Q: What does r2SCAN+rVV10 with HSE06 band edges give for tetragonal hafnium oxide (100) with a rhombohedral germanium telluride (11-20) overlayer, coincidence cell 2?
A: The valence band lineup (GeTe measured from HfO2) is 3.63 eV and the conduction band lineup (GeTe measured from HfO2) is -1.97 eV.

Q: What does r2SCAN+rVV10 give for the trigonal tantalum hemicarbide (0001)/cubic zinc sulfide (100) interface, coincidence cell 2 (remark: this method failed a lab check: work of separation)?
A: The work of separation is 2.64 J/m^2.

Task: estimate the HSE06+SOC result for GaSb/Hg0.3125Zn0.125Cd0.375Mg0.1875Se on GaSb(110).
Answer: valence band lineup (GaSb measured from Hg0.3125Zn0.125Cd0.375Mg0.1875Se) 1.32 eV, calculated energy gap of GaSb 0.593 eV and calculated energy gap of Hg0.3125Zn0.125Cd0.375Mg0.1875Se 1.14 eV

Q: What does r2SCAN+rVV10 with HSE06 band edges give for Cmc21 Cs2Se3(010) on Fd-3m Si(100)?
A: The valence band lineup (Cs2Se3 measured from Si) is -1.07 eV and the conduction band lineup (Cs2Se3 measured from Si) is -0.549 eV.

Q: What does r2SCAN+rVV10 give for the fcc gold (111)/γ′-Cu3Al (021) interface, coincidence cell 4?
A: The work of separation is 2.77 J/m^2, the minimum distance across the interface d_min is 2.54 angstrom and the contact potential across the interface is 0.470 eV.

Q: What does r2SCAN+rVV10 give for the CsCl-type NdZn (110)/orthorhombic Hf3AlN (010) interface?
A: The work of separation is 2.95 J/m^2, the minimum distance across the interface d_min is 2.72 angstrom and the contact potential across the interface is -0.962 eV.

Task: estimate the r2SCAN+rVV10 with HSE06 band edges result for 1L-SnO in contact with hafnium nitride (100) (remark: this method failed a lab check: a barrier's change between two contacts, against spectra).
Answer: n-type SBH 1.33 eV and p-type SBH 2.65 eV

Task: estimate the r2SCAN+rVV10 result for the trigonal BaMg2P2 (0001)/rhombohedral zinc metagermanate (0001) interface.
Answer: work of separation 1.43 J/m^2, minimum distance across the interface d_min 2.11 angstrom and interface dipole -0.0364 eV

Q: What does r2SCAN+rVV10 give for Fm-3m Ag(100) on I4/mmm Sr2TiO4(001), fit 2?
A: The minimum distance across the interface d_min is 2.46 angstrom and the interface dipole is 2.16 eV.

Task: estimate the r2SCAN+rVV10 result for I4/mmm Sr3Ti2O7(001) on Fm-3m SrS(100).
Answer: work of separation 0.461 J/m^2, minimum distance across the interface d_min 2.50 angstrom and interface dipole -0.424 eV

Task: estimate the r2SCAN+rVV10 with HSE06 band edges result for Fm-3m SrS(100) on P-3m1 Ge2Sb2Te5(0001).
Answer: valence band lineup (SrS measured from Ge2Sb2Te5) -0.873 eV and conduction band lineup (SrS measured from Ge2Sb2Te5) 2.21 eV

Task: estimate the r2SCAN+rVV10 with HSE06 band edges result for I4/mmm La2O2Te(101) on F-43m GaAs(111)A, fit 3.
Answer: valence band lineup (La2O2Te measured from GaAs) -0.758 eV and conduction band lineup (La2O2Te measured from GaAs) 0.554 eV